{"formula": "interstitial Ni in amorphous Ta3N5", "case": "most stable site in each amorphous cell, cell-averaged", "xc": "DD-PBE0 on r²SCAN geometries", "remark": "not checked against measurements; a learned potential made the glass", "transition level ε(+3/+2) measured from the VBM [eV]": 0.66, "transition level ε(+2/+1) measured from the VBM [eV]": 1.41}
{"formula": "monoclinic arsenic(III) selenide", "case": "interstitial Co atom (Co_i)", "xc": "G₀W₀@r²SCAN + r²SCAN+rVV10 relaxation energies", "remark": "a lower state may be missing; less sure for a partly filled d or f shell; a charge may not be stable; not converged with the cell's size; not checked against measurements", "transition level ε(0/-1) measured from the VBM [eV]": 1.43}
{"formula": "diamond cubic elemental silicon", "sg": "Fd-3m", "case": "Au–N complex (Au_Si–N_Si), most stable configuration of each charge state", "xc": "r2SCAN", "remark": "the spin is unsure", "transition level ε(0/-1) measured from the VBM [eV]": 0.54, "pressure coefficient of the (0/-1) charge transition level with respect to the valence band edge [meV/GPa]": 0, "pressure derivative of the (0/-1) level depth below the conduction-band minimum [meV/GPa]": -17}
{"formula": "baddeleyite-type hafnium dioxide", "case": "F–Lu complex (F_O–Lu_Hf), O site type: 3 × Hf at mean 2.08 Å, spin polarization 1 μB at q = +1 and 0 μB at q = 0", "xc": "HSE06", "remark": "the host itself traps this carrier about as well", "transition level ε(+1/0) measured from the VBM [eV]": 0.24, "transition level ε(+1/0) measured down from the CBM [eV]": 5.48}
{"formula": "CaF2", "sg": "Fm-3m", "case": "vacancy of Ca next to interstitial F, in its lowest form at each charge", "xc": "r2SCAN", "remark": "not checked against measurements", "transition level ε(0/-1) measured from the VBM [eV]": 0.50, "pressure coefficient of the (0/-1) charge transition level with respect to the valence band edge [meV/GPa]": 23, "pressure derivative of the (0/-1) level depth below the conduction-band minimum [meV/GPa]": 44}
{"formula": "interstitial Fe in amorphous Si3N4", "case": "most stable site in each amorphous cell, cell-averaged", "xc": "r2SCAN", "remark": "not checked against measurements; a learned potential made the glass; the guest binds to a flaw of the glass in some cells", "transition level ε(+2/+1) measured from the VBM [eV]": 1.26}
{"formula": "alpha-quartz silicon dioxide", "case": "C–N complex (C_O–N_O), most stable configuration of each charge state", "xc": "r2SCAN", "remark": "not checked against measurements", "transition level ε(+1/0) measured from the VBM [eV]": 2.59}
{"formula": "ordered Hf0.5Zr0.5O2", "sg": "Cmmm", "case": "Co-on-Hf substitution (Co_Hf)", "xc": "DD-RSH-CAM", "remark": "less sure for a partly filled d or f shell; a charge may not be stable; this method missed its lab check", "transition level ε(+1/0) measured from the VBM [eV]": 1.43, "transition level ε(+1/0) measured down from the CBM [eV]": 5.10, "transition level ε(0/-1) measured from the VBM [eV]": 1.62, "transition level ε(0/-1) measured down from the CBM [eV]": 4.90}
{"formula": "quartz-type germanium oxide", "case": "B-on-Ge substitution (B_Ge), N↑ − N↓ equivalent to 2 μB at q = +1 and 1 μB at q = 0, higher-lying local minimum at q = 0", "xc": "HISS", "remark": "the same atoms are lower as another defect; this method missed its lab check", "transition level ε(+1/0) measured from the VBM [eV]": 1.02, "transition level ε(+1/0) measured down from the CBM [eV]": 5.89}
{"formula": "wurtzite aluminium nitride", "sg": "P63mc", "case": "Si–vacancy complex (Si_Al–Vac_N), N↑ − N↓ equivalent to 1 μB at q = +3 and 0 μB at q = +2, higher-lying local minimum at q = +3", "xc": "HSE06", "remark": "one charge is never the lowest (negative U); the pair isn't bound at some charges", "transition level ε(+3/+2) measured from the VBM [eV]": 0.42, "transition level ε(+3/+2) measured down from the CBM [eV]": 5.17}
{"formula": "wurtzite GaN", "sg": "P63mc", "case": "Zn on Ga's site next to a vacancy of N, net spin 1 μB at charge +1 and 0 μB at charge 0", "xc": "HSE06", "remark": "one charge is never the lowest (negative U)", "transition level ε(+1/0) measured from the VBM [eV]": 0.86, "transition level ε(+1/0) measured down from the CBM [eV]": 2.36}
{"formula": "monoclinic gallia", "case": "S–vacancy complex (S_O–Vac_O), most stable configuration of each charge state", "xc": "r2SCAN", "remark": "the pair may not be bound; its two charges lie on unlike sites or axes; not checked against measurements", "transition level ε(+4/+2) measured from the VBM [eV]": 0.22, "pressure coefficient of the (+4/+2) charge transition level with respect to the valence band edge [meV/GPa]": 1, "pressure derivative of the (+4/+2) level depth below the conduction-band minimum [meV/GPa]": 44}
{"formula": "an adatom of Ti on free-standing monolayer MoS2 (2H) under 2% biaxial compression", "xc": "rev-vdW-DF2", "remark": "the same atoms are lower as another defect; such values missed their lab check", "transition level ε(+1/0) measured from the VBM [eV]": 0.92, "transition level ε(+1/0) measured down from the CBM [eV]": 0.89, "(+1/0) charge transition level relative to the vacuum level [eV]": -5.15, "transition level ε(0/-1) measured from the VBM [eV]": 1.88, "transition level ε(0/-1) measured down from the CBM [eV]": -0.07, "(0/-1) charge transition level relative to the vacuum level [eV]": -4.19}
{"formula": "B-niobia", "case": "interstitial Pt atom (Pt_i)", "xc": "DD-RSH-CAM", "remark": "a lower state may be missing; spin-orbit coupling matters here, and is left out; less sure for a partly filled d or f shell; an unsure finite-size correction; a charge may not be stable; the carriers may be the host's own; this method missed its lab check", "transition level ε(+6/+5) measured from the VBM [eV]": 0.97, "transition level ε(+6/+5) measured down from the CBM [eV]": 3.85}
{"formula": "4H-carborundum", "sg": "P63mc", "case": "Ga–O complex (Ga_Si–O_C), most stable configuration of each charge state", "xc": "r2SCAN", "remark": "its two charges lie on unlike sites or axes; not checked against measurements", "transition level ε(+1/0) measured from the VBM [eV]": 2.22, "pressure coefficient of the (+1/0) charge transition level with respect to the valence band edge [meV/GPa]": 17, "pressure derivative of the (+1/0) level depth below the conduction-band minimum [meV/GPa]": -15}
{"formula": "cubic gallium(III) arsenide", "case": "F-on-As substitution (F_As), spin-polarized, total moment 0 μB at charge state +2 and 1 μB at charge state +1", "xc": "DD-r²SCAN", "remark": "one charge is never the lowest (negative U)", "transition level ε(+2/+1) measured from the VBM [eV]": 0.71, "transition level ε(+2/+1) measured down from the CBM [eV]": 0.63}